HfSbTe4 (space group P2/m) by PET-OMAD-S (machine-learned potential) (remark: doubtful: it includes the strain energy of another functional's geometry) -> relative energy vs. the C2/m ordering with 67% heteroatomic pairs 6.562 meV atom⁻¹